* Mg3HgZn2Te6 (P3m1, #156): DD-r²SCANH calculated band-gap energy 1.9 eV